HSE06 on r²SCAN geometries run on amorphous InGaZnO4, O atom (of a hydroxyl; neighbours Ga at 2.01 Å (which has 5 O), In at 2.18 Å (4 O); H at 0.986 Å; 0.99 Å from the defect) at interstitial H (charge -1; as a hydroxyl; nearest metals Zn at 2.3 Å, Ga at 2.3 Å, In at 2.6 Å, Ga at 2.7 Å and Ga at 3.2 Å) (remark: such values missed their lab check; a learned potential made the glass; it may ionize in a larger cell; metals trap two of the electrons, and in HSE06 such forms are almost never as stable as charge +1; includes a lasting rearrangement of the glass) finished: C_Q(¹⁷O) = 6.52 MHz, electric-field-gradient (EFG) asymmetry η = 0.42
optB88-vdW//r²SCAN+rVV10 run on amorphous SiO2 with 4.1 OH per nm², reaction O-H* + AlCl3 → O-AlCl2* + HCl, 1.45 nm² cell (remark: r2SCAN+rVV10 missed its lab check on barriers; one patch of a glass that a learned potential made; the adsorbed and transition states count from slightly different forms of the surface; the slab has a lower form) finished: surface reaction barrier starting from the adsorbed state = 0.73 eV